compound  symmetry  system  theory  surface energy [J/m2]
Rb4Mo14N21  P-6  (0001) surface  r²SCAN  0.58
Tl$_2$CdTe$_4$(110)  I$\bar{4}$  -  r²SCAN+rVV10  0.36
Ta$_2$CoAu(001)  P4/nmm  -  r²SCAN  1.12
Mg$_2$Ta$_2$Mo$_3$N$_8$(011)  Cmcm  -  r²SCAN  2.34